Within ωB97M-V//PBE0-D3(BJ), gaseous Co(dmamp)2 (dmamp: 1-dimethylamino-2-methyl-2-propoxo) is found to have a ground-state multiplicity of 2.
Within ωB97M-V//ωB97X-D3(BJ), gaseous MoFCl2⁻ (anion of: dichlorofluoromolybdenum) is found to have a ground-state spin multiplicity (2S + 1) of 5.
Within ωB97M-V//ωB97X-D3(BJ), gaseous Ti(NMe2)2 (name: bis(dimethylamido)titanium) is found to have a ground-state spin multiplicity (2S + 1) of 3.
Within ωB97M-V//ωB97X-D3(BJ), gaseous Sn(O2CH) (name: (formato)tin) is found to have a ground-state spin multiplicity (2S + 1) of 2.
Within ωB97M-V//ωB97X-D3(BJ), gaseous FeO2⁺ (rearranged, cation of: iron dioxide) (remark: spin-contaminated; lacks the spin-orbit correction) is found to have a ground-state spin multiplicity (2S + 1) of 4.
gaseous Ni(thd)2 (thd: 2,2,6,6-tetramethyl-3,5-heptanedionato) was studied in ωB97M-V//PBE0-D3(BJ) (remark: spin-contaminated; a ground state's spin is unsure), where its ground-state multiplicity equals 1.
Within ωB97M-V//ωB97X-D3(BJ), gaseous HfF(NMe2)⁻ (anion of: (dimethylamido)fluorohafnium) is found to have a ground-state spin multiplicity (2S + 1) of 2.
Within ωB97M-V//ωB97X-D3(BJ), gaseous PtOCl2⁺ (cation of: dichlorooxoplatinum) is found to have a ground-state spin multiplicity (2S + 1) of 2.
gaseous Ta(O)H2⁺ (cation of: dihydridooxotantalum) was studied in ωB97M-V//ωB97X-D3(BJ), where its ground-state spin multiplicity (2S + 1) equals 1.
Within ωB97M-V//ωB97X-D3(BJ), gaseous InCl(OiPr)⁺ (cation of: chloro(isopropoxo)indium) (remark: the ion is at best metastable) is found to have a ground-state spin multiplicity (2S + 1) of 1.
Within ωB97M-V//ωB97X-D3(BJ), gaseous ZrMeCl⁺ (cation of: chloro(methyl)zirconium) is found to have a ground-state spin multiplicity (2S + 1) of 2.
Within ωB97M-V//ωB97X-D3(BJ), gaseous WCl4Br⁻ (anion of: bromotetrachlorotungsten) is found to have a ground-state spin multiplicity (2S + 1) of 3.
gaseous RhClBr2⁻ (anion of: dibromochlororhodium) was studied in ωB97M-V//ωB97X-D3(BJ) (remark: a ground state's spin is unsure), where its ground-state spin multiplicity (2S + 1) equals 4.
Within ωB97M-V//ωB97X-D3(BJ), gaseous Ta(NEt2)⁻ (anion of: (diethylamido)tantalum) is found to have a ground-state spin multiplicity (2S + 1) of 4.
gaseous Ti(NMe2) was studied in ωB97M-V//PBE0-D3(BJ), where its ground-state multiplicity equals 4.
Within ωB97M-V//ωB97X-D3(BJ), gaseous WI2⁻ (anion of: tungsten diiodide) is found to have a ground-state spin multiplicity (2S + 1) of 6.